We ran r²SCAN on PtAg3 (space group P-6m2, #187) and found that its ħω_p is 7.43 eV, its square root of the mean-square Fermi velocity is 10.2 ×10⁵ m/s, its product of electrical resistivity ρ and carrier mean free path λ is 9.37 ×10⁻¹⁶ Ω m², its ħω_p,min is 5.90 eV, its largest intraband plasma frequency is 8.09 eV and its resistivity scaling figure of merit ρλ for the best axis is 7.66 ×10⁻¹⁶ Ω m². We ran r²SCAN on Ca2RhAl3 (space group R-3m) and found that its ħω_p is 4.44 eV, its square root of the mean-square Fermi velocity is 5.75 ×10⁵ m/s, its product of electrical resistivity ρ and carrier mean free path λ is 15.5 ×10⁻¹⁶ Ω m², its ħω_p,min is 4.42 eV, its largest intraband plasma frequency is 4.48 eV and its resistivity scaling figure of merit ρλ for the best axis is 15.4 ×10⁻¹⁶ Ω m². We ran r²SCAN on Ca2Ag2Si (space group Immm, #71) and found that its ħω_p is 2.92 eV, its square root of the mean-square Fermi velocity is 5.30 ×10⁵ m/s, its product of electrical resistivity ρ and carrier mean free path λ is 32.5 ×10⁻¹⁶ Ω m², its ħω_p,min is 2.30 eV, its largest intraband plasma frequency is 3.34 eV and its resistivity scaling figure of merit ρλ for the best axis is 27.9 ×10⁻¹⁶ Ω m². We ran r2SCAN+U on PaU4O10 (space group I4/m) and found that its ħω_p is 0.58 eV, its square root of the mean-square Fermi velocity is 0.84 ×10⁵ m/s, its product of electrical resistivity ρ and carrier mean free path λ is 137 ×10⁻¹⁶ Ω m², its ħω_p,min is 0.52 eV, its largest intraband plasma frequency is 0.70 eV and its resistivity scaling figure of merit ρλ for the best axis is 87.1 ×10⁻¹⁶ Ω m². When Ca2Pd6P3 (space group P-62m, #189) is calculated with r²SCAN, the ħω_p is 2.97 eV, the square root of the mean-square Fermi velocity is 4.90 ×10⁵ m/s, the product of electrical resistivity ρ and carrier mean free path λ is 28.4 ×10⁻¹⁶ Ω m², the ħω_p,min is 2.63 eV, the largest intraband plasma frequency is 3.55 eV and the resistivity scaling figure of merit ρλ for the best axis is 19.5 ×10⁻¹⁶ Ω m². When Mg2NiSn2 (space group C2/m, #12) is calculated with r²SCAN, the ħω_p is 3.91 eV, the square root of the mean-square Fermi velocity is 6.20 ×10⁵ m/s, the product of electrical resistivity ρ and carrier mean free path λ is 21.9 ×10⁻¹⁶ Ω m², the ħω_p,min is 3.40 eV, the largest intraband plasma frequency is 4.65 eV and the resistivity scaling figure of merit ρλ for the best axis is 17.2 ×10⁻¹⁶ Ω m². When PrGa6 (space group P4/nbm) is calculated with r²SCAN, the ħω_p is 4.10 eV, the square root of the mean-square Fermi velocity is 9.90 ×10⁵ m/s, the product of electrical resistivity ρ and carrier mean free path λ is 30.5 ×10⁻¹⁶ Ω m², the ħω_p,min is 2.50 eV, the largest intraband plasma frequency is 4.70 eV and the resistivity scaling figure of merit ρλ for the best axis is 23.9 ×10⁻¹⁶ Ω m². We ran r2SCAN+rVV10 on SrHf4S8 (space group C2/m, #12) and found that its ħω_p is 2.99 eV, its square root of the mean-square Fermi velocity is 4.97 ×10⁵ m/s, its product of electrical resistivity ρ and carrier mean free path λ is 28.4 ×10⁻¹⁶ Ω m², its ħω_p,min is 0.17 eV, its largest intraband plasma frequency is 3.68 eV and its resistivity scaling figure of merit ρλ for the best axis is 18.9 ×10⁻¹⁶ Ω m².